r2SCAN predicts that Sr₄AsI₅ in C2/m has a reciprocal of the direction-averaged inverse hole effective mass of 0.888 m0.

r2SCAN predicts that Zn₂SrRbKSe₄ in Cm has a reciprocal of the direction-averaged inverse hole effective mass of 0.816 m0.

SCAN gives BiTiLaO₆ in P312 (remark: doubtful) a reciprocal of the direction-averaged inverse hole effective mass of 3.589 m0.

r2SCAN gives InAsO4 in Cmcm a reciprocal of the direction-averaged inverse hole effective mass of 1.691 m0.